| formula | space group | case | functional | remark | result |
|---|---|---|---|---|---|
| anatase TiO2(001) with a terminal hydroxyl coverage of 4.7 OH/nm² | - | reaction O-Ti(C5Me5)(OMe)2* + H2O → O-Ti(C5Me5)(OH)(OMe)* + MeOH (co-reactant's ligand exchange; following O-H* + Ti(C5Me5)(OMe)3 → O-Ti(C5Me5)(OMe)2* + MeOH; the grafted Ti is bonded to one O of the surface), A = 1.28 nm² per surface cell | rev-vdW-DF2//r2SCAN+rVV10 | r2SCAN+rVV10 missed its lab check on barriers | activation energy with respect to the adsorbed reactant 0.88 eV; transition-state energy relative to the separated reactants 0.15 eV; ΔE‡_rev (adsorbed products) 0.21 eV; energetic span δE, max(E_j − E_i) with state j after state i, desorption included 0.88 eV |
| aqueous cleavage of the Si-O bond of Si(OSi(OH)3)2F-OSi(OH)3 (a cluster model of SiO2) by OH⁻ | - | 3 additional explicit water molecules, 1 M etchant, associative mechanism | LC-ωPBE-D3(BJ)/SMD//B3LYP-D4 | this method missed its lab check | free energy of intermediate 1 (adduct) at 25 °C with respect to the separated reactants 9.4 kJ mol⁻¹; relative free energy at 25 °C of the adduct formed as the second intermediate, with the sum of the isolated reactants set to zero -34.5 kJ mol⁻¹; Gibbs free energy of TS3 (Si-O bond cleavage) relative to the separated reactants at 25 °C -7.5 kJ mol⁻¹ |
| RuAl (ruthenium aluminide) | Pm-3m, #221 | Si substituting for Ru at the unstable stacking fault for [001] slip on the (110) plane | r2SCAN | this method probably overstates the magnetism | Bader charge of Si at the site nearest the fault plane -0.63 e; distance between silicon and its closest atom, for Si on the site nearest the fault plane 2.514 Å; Bader charge on Si in the bulk-like region far from the fault -0.87 e; shortest interatomic distance to Si at a site far from the fault 2.696 Å |
| the aqueous cleavage of the Ge-Si bond of GeH2(OH)-SiH3 (a cluster model of SiGe) by F⁻ with NH4⁺ | - | 3 further explicit waters, etchant at 1 mol/L, its parts already together, an alternative to the lowest path found, direct path with no adduct | r2SCAN-D4/SMD//B3LYP-D4 | this method missed its lab check; rough, as a constrained structure stands in for a saddle; ωB97M-V's barriers for Ge and SiGe are far above those from measured etch rates | activation free energy at 25 °C (largest rise from the reactants or any earlier minimum) 138.0 kJ mol⁻¹ |
| amorphous In-Zn-O with In:Zn = 2:1 | - | In atom (bonded to 5 O; 3.84 Å from the defect) at an O vacancy (charge +2; the missing O was bonded to 3 In; nearest metals In at 2.3 Å, In at 2.7 Å, In at 2.8 Å, Zn at 2.9 Å and Zn at 3.0 Å) | LAK on r2SCAN geometries | such values missed their lab check, which had only other elements; a learned potential made the glass; includes a lasting rearrangement of the glass | indium-115 quadrupolar coupling C_Q 337 MHz |
| gas-phase ion-pair formation e⁻ + Mo(NtBu)Me → MoMe⁻ + NtBu⁺ (rearranged) + e⁻ | - | - | CCSD(T)//ωB97X-D3(BJ) | not checked against measurements; some of this molecule's thresholds have a large triples correction | thermochemical threshold E_th(0 K) 9.99 eV |
| clean Ru(0001) + 7.9 Cl/nm² | - | recoil ejection of RuCl from the surface, kick along the outward normal to the group fragment of 1 Ru and 1 Cl as a whole with ligands that it shared with its neighbours, which has 9 Ru-Ru, 2 Ru-Cl and 2 Cl-Ru bonds to the surface and whose Ru lies 2.09 Å below the highest atom, 0.76 nm² cell at 0 K, one trajectory after a recoil of 10.08 eV | r2SCAN molecular dynamics | - | largest displacement in the slab (as the fragment of 1 Ru and 1 Cl comes clear) 1.83 Å |
| the reaction TiCpCl3* → TiCpCl2* + Cl* on Si-terminated C54-TiSi2(111) precovered with 7.3 CH3 per nm² | - | 1.36 nm² cell | optB88-vdW//rev-vdW-DF2 | the same calculation in rev-vdW-DF2 missed its lab check on clean surfaces' barriers; the surface itself rearranges; the layer rearranges into a lower form than its reference; the barrier may be too high, as the path starts above the reactants' lowest state; counts from the reactant's rearranged layer; the top may be too high, as its layer is in a higher form than the reactant's; may include a further rebuilding of the surface | intrinsic activation energy of the surface step, from the adsorbed reactant 1.21 eV |
| vacancy-compensated Ba-doped Pca2₁ Hf0.5Zr0.5O2, Ba on 6.25% of cation sites and vacancies on 3.12% of O sites | - | film constrained in plane to the (111) net of the polar phase, biaxially strained by -2%, own lowest-energy orientation, alloy modeled by one Hf15Zr15Ba2O62 SQS | r2SCAN+rVV10 | - | mean Bader charge on Ba atoms 1.53 e; mean Bader charge on Hf atoms 2.71 e; mean Bader charge on Zr atoms 2.67 e; mean Bader charge on O atoms -1.35 e |
| α-cristobalite SiO2(101) surface with 4.9 single silanol groups per nm² | - | band of the bend of OH bonded to Si (one mode per cell) at the reacting site before the step Hf-O-H* + GaMe3 → Hf-O-GaMe2* + CH4 (earlier: HfCl4 binds at O-H and loses Cl as HCl, then H2O replaces the grafted group's Cl with OH, releasing HCl (three times)), in-plane cell area of 1.6 nm² | PBEsol | not checked against measurements | integrated IR absorption intensity per cell, polarised along the surface normal 21 km/mol |
| ordered Hf0.5Zr0.5O2 | Pc, #7 | Al_Zr-La_Zr associate, polar orthorhombic phase, Hf and Zr in alternate (001) planes, charge -1, spin 1/2, about C1 symmetry, nucleus: Zr with 7 O at 2.06 to 2.22 Å, 2.15 Å from the atom with the most spin | HSE06 | this charge is never the stable one | e²qQ/h (⁹¹Zr) -15.0 MHz; asymmetry of the EFG tensor 0.45; net unpaired spin inside the atomic Voronoi polyhedron -0.008 electrons; site-projected net spin of s character (PAW sphere) -0.002 electrons; d-projected spin magnetization within the atom's PAW sphere -0.006 electrons |
| NiAl (nickel monoaluminide) | Pm-3m, #221 | randomly distributed substitutional Nb on Al sites, 6% Al-site defects, equivalent to 2.8 in every 100 lattice sites, spins initialized ferromagnetically | r2SCAN on PBEsol geometries | this functional tends to overestimate metals' moments | Fermi-level DOS per atom 0.40 states/(eV atom) |
| InAs (indium arsenide) | F-43m, #216 | shear plane (111), shear direction [1-10], remaining stresses zero | PBEsol | the same calculation in r2SCAN missed its lab check | ideal shear strength (ISS) taken as the first peak in true stress 3.67 GPa |
| amorphous In-Ga-Zn oxide (In:Ga:Zn = 3:2:1) | - | O atom (bonded to 2 In and 1 Ga; 3.06 Å from the defect) at an O vacancy holding one H (charge -1; as H on metal; the missing O was bonded to 2 In, 1 Ga and 1 Zn; nearest metals Ga at 2.1 Å, In at 2.1 Å, Zn at 2.5 Å, In at 2.5 Å and In at 3.6 Å) | LAK on r2SCAN geometries | such values missed their lab check; a learned potential made the glass; metals trap two of the electrons, and in HSE06 such forms are almost never as stable as charge +1; includes a lasting rearrangement of the glass | ¹⁷O QCC (C_Q) 4.95 MHz |
| Si(100)-(2×1):H,OH with one of each on every dimer and all OH along the same edge of the row | - | F atom (bonded to Ta; F-Ta 1.85 Å) of intact adsorbed TaF5, at a coverage of 0.85/nm² | r2SCAN on r2SCAN+rVV10 geometries | the surface is metastable, as it has a lower form | Bader atomic charge q(F) in the electronic ground state -0.62 e |
| MgZn3Se4 | P-43m | Ni on Zn's site, an ordered alloy, in the growth that favours it most, with chemical potentials relative to the elements of -0.33 eV for Ni and -1.31 eV for Zn | r2SCAN with HSE06 band edges | not checked against measurements | defect formation energy at the valence band maximum (q = +1) 0.14 eV; defect formation energy at the valence band maximum (q = 0) 0.54 eV; defect formation energy at the valence band maximum (q = -1) 2.58 eV; defect formation energy at the valence band maximum (q = -2) 6.07 eV; midgap formation energy 0.54 eV |